Computed values

otherwise hydrogen-terminated Si(110) surface, band of the Ge-H stretch of GeH bonded to two Ge (one mode per cell) at the reacting site after the step GeH3* → GeH* + H2(g) (at two bonded surface atoms (Ge-GeH3 and Ge-H)), 1.3 nm² cell
functional: r²SCAN+rVV10
remark: not checked against measurements; the product may have lower forms
infrared intensity (per cell, field normal to the surface): 1.3 km/mol

α-cristobalite SiO2(101) with 4.9 single silanols per nm², band of the bend of OH bonded to Al (the higher in wavenumber of 2 such; one mode per cell) at the reacting site before the step Al-O-H* + Hf(NMe2)4 → Al-O-Hf(NMe2)3* + HNMe2 (earlier: AlMe3 monomer binds at O-H and loses Me as CH4, then H2O replaces the grafted group's Me with OH, releasing CH4 (twice)), 1.6 nm² cell
functional: DFT-PBEsol
remark: not checked against measurements; less sure, as it couples to atoms that were held; rough, from few k-points
infrared intensity (per cell, summed over both in-plane directions): 240 km/mol

hydroxylated (0001) surface of α-Al2O3 at a bridging OH coverage of 15.3 nm⁻², band of the O-H stretch of OH bonded to two Al (one mode per cell) at the reacting site after the step O-H* + RuCp2 → O-Ru(C5H5)* + CpH, 1.4 nm² cell
functional: DFT-PBEsol
remark: not checked against measurements; the product may have lower forms; rough, from few k-points
infrared intensity (per cell, summed over both in-plane directions): 3.3 km/mol

pristine m-HfO2(-111) surface, band of the antisymmetric Mo-F stretch of F bonded to Hf and Mo (one mode per cell) at the reacting site after the step MoF6 → MoF5* + F*, 1.3 nm² cell
functional: r²SCAN+rVV10
remark: not checked against measurements; other bonds also changed, which the equation doesn't show; the product may have lower forms; less sure, as it couples to atoms that were held
infrared intensity (per cell, field normal to the surface): 0.6 km/mol

amorphous InGaZnO4 with a surface OH density of 6.9 nm⁻², band of the umbrella of CH3 bonded to C (mixed with the wag of CH2 bonded to C and N; 2 modes per cell) at the reacting site before the step O-H* + O-SiH2(NEt2)* → (O)2SiH2* + HNEt2 (earlier: SiH2(NEt2)2 binds at O-H and loses NEt2 as HNEt2), 1.2 nm² cell
functional: r²SCAN+rVV10
remark: not checked against measurements; one small patch, and a learned potential made the glass
infrared intensity (per cell, field normal to the surface): 0.7 km/mol

β-phase Si3N4 (0001) surface with areal densities of 6.0 NH2/nm² and 6.0 NH/nm², band of the N-H stretch of hydrogen-bonded NH2 bonded to Hf and Si (one mode per cell) at the reacting site before the step N-HfCl3* + N2H4 → N-HfCl2(NHNH2)* + HCl (earlier: HfCl4 binds at N-H and loses Cl as HCl), 1.5 nm² cell
functional: r²SCAN+rVV10
remark: not checked against measurements
infrared intensity (per cell, field normal to the surface): 30 km/mol

bare ruthenium (0001) substrate, band of the antisymmetric C-H stretch of CH3 bonded to three Ru (2 modes per cell) at the reacting site after the step InMe3 → InMe2* + Me*, 1.0 nm² cell
functional: DFT-PBEsol
remark: not checked against measurements; the product may have lower forms
infrared intensity (per cell, field normal to the surface): 0.1 km/mol

bare iridium (111) substrate, band of the antisymmetric C-H stretch of CH3 bonded to N (2 modes per cell) at the reacting site before the step SiMe3* → SiMe2* + Me* (earlier: SiMe3(NMe2) dissociates at its bond to NMe2), 1.0 nm² cell
functional: r²SCAN+rVV10
remark: not checked against measurements
infrared intensity (per cell, field normal to the surface): 1.3 km/mol